nickel disilicide (NiSi2), open [11-2] step on the (111) surface, fluorite-type, no reconstruction, one-trilayer-high step from the (597) vicinal surface, 13.3 Å wide terraces with full Si-Ni-Si termination, edge termination ranked third in stability by PBEsol at the midpoint of the chemical potential range, minimum coordination number 4 (on Ni), Si-deficient by 1 atom per period with respect to the crystal and its terraces | LDA on rescaled PBEsol geometries (remark: rough, as it depends on the slab's thickness; such dipoles came out smaller than the few measured ones) | step dipole moment per period (positive if it lowers the work function): -0.101 D
rutile germanium dioxide (#136), Pt_Ge, charge 0, atom: Ge with 6 O at 1.86 to 1.92 Å, 2.9 Å from the defect | PBEsol ΔSCF on r2SCAN geometries (remark: such values missed their lab check) | core-level Ge 2p binding-energy shift (relative to the perfect crystal): -0.16 eV
monoclinic HfO2 (P21/c), In on Hf's site next to N on O's site, charge -1, spin 1/2, on the O site with 3 Hf at a mean 2.08 Å, about C1 symmetry, nucleus: O with 3 Hf at 2.04 to 2.14 Å, 2.81 Å from the atom with the most spin | r2SCAN on HSE06 geometries (remark: this charge is never the stable one; in a test radical the isotropic part was over 25% off the all-electron value) | isotropic ¹⁷O hyperfine coupling a: -10.7 MHz | axial ¹⁷O hyperfine coupling b (A∥ = a + 2b): -5.84 MHz
the reaction SiFI3* → SiI3* + F* on Si/Ti-terminated C54-TiSi2(131) (axes a < b < c) | r2SCAN+rVV10//rev-vdW-DF2 (remark: the same calculation in rev-vdW-DF2 missed its lab check; the path may rise further; it probably has a faster way to split; only an estimate, as no saddle converged) | energy of the transition state relative to the gas-phase reactant: -1.89 eV